Computed values

r2SCAN+rVV10 gives K adatom on a free-standing 1H-WS2 monolayer containing a single top-layer S vacancy (where it lands from above) a shortest K-S distance of 3.40 Å.